Formula; Space group; Case; Functional; Remark; Result
orthorhombic AsCo2LaN; Cmcm, No. 63; -; r2SCAN; -; total magnetic moment per atom 0.00 μB/atom
rhombohedral CsPrS2; R-3m, No. 166; S-site vacancy (V_S), at the allowed chemical potentials that minimize its formation energy; r2SCAN+rVV10 with HSE06 band edges; further charges may be stable; "charge-state +2 formation energy (EF at the VB maximum) -3.56 eV; charge-state +1 formation energy (EF at the VB maximum) -1.58 eV"
orthorhombic CMo2; Pbcn, No. 60; dilute Se dopant; r2SCAN; "it replaces C; with a chemical potential of -0.4 eV for the replaced atom"; heat of solution with respect to the pure elemental solute 3.61 eV
hexagonal GaLaZn; P6_3/mmc, No. 194; (10-10) face, top layer half a layer of La, then ZnGa; r2SCAN; -; outward shift δz of outer La atoms with respect to mid-slab -0.04 angstrom
trigonal CaO3Sr2; P-3m1, No. 164; -; r2SCAN; -; "nearest-neighbour bond length d(Ca–O) 2.46 angstrom; nearest-neighbour bond length d(Sr–O) 2.55 angstrom"
tetragonal Se4TeZn5; I-4m2, No. 119; Se-site vacancy (V_Se), Wyckoff 4f, x = 0, y = 0.5, z = 0.65, most favourable chemical potentials for this defect; r2SCAN with HSE06 band edges; further charges may be stable; "charge-state +2 formation energy (EF at the VB maximum) 0.01 eV; charge-state 0 formation energy (EF at the VB maximum) 2.12 eV"
monoclinic Hf3ScSi4; Pm, No. 6; (001) face, top layer Hf, then Si, Si, Hf and Hf; r2SCAN; -; work function Φ 2.81 eV
Rb2KFeF6; Fm-3m; (111) surface, ending in half a plane of K over Rb; r2SCAN+U; -; "offset of occupied surface levels above the VB edge 0.10 eV; azimuthally averaged tensile surface stress 0.5 N/m"